Computed values

CaCl2I2Pb (space group P-1) / r2SCAN+rVV10 / average electron effective mass 0.67 m0
CuMoTi2 (space group P4/mmm) / PBEsol (remark: doubtful) / free-carrier plasma energy in the c direction 4.619 eV
YNiSb (space group F-43m), -3.6% biaxial strain in the (001) plane / PET-MAD-S 1.6+D3(BJ) (machine-learned potential) / strain energy per atom 41.64 meV per atom / mean biaxial stress (tension positive) -9.669 GPa
Hg3Zn3S5Se (space group P3m1) / PET-OMAD-S (machine-learned potential) / lowest zone-center optical phonon frequency (negative if imaginary) 21.36 cm⁻¹ / mean κ_lat (T = 300 K) 1.688 W/m·K / lattice thermal conductivity perpendicular to the c axis at 300 K 2.018 W/m·K / lattice thermal conductivity κ_L along c at 300 K 1.026 W/m·K / direction-averaged lattice contribution to the thermal conductivity at 300 K with every element isotopically pure 1.714 W/m·K
Y2AlN (space group C2/m) / HSE06 / calculated electronic band gap 0.0 eV
Co3Nb2Pd (space group C2) / PET-OMat-S (machine-learned potential) (remark: doubtful: the cell and its end members may not have kept one structure) / mixing enthalpy with respect to Immm NbPd2 and Immm NbCo2 58.79 meV per atom
Ag2HgSiTeSe3 (space group Pmn21) / MACE-MPA-0 (machine-learned potential) / cell volume per atom 28 Å^3/atom
Sn5SSe2Te2 (space group R3m) / PBEsol / mass density 6.268 g cm⁻³ / average nearest-neighbour interatomic distance 2.994 Å / unit cell dimension a 4.278 Å / lattice constant c 52.09 Å / average of the 6 shortest interatomic distances from the Sn site 3.022 Å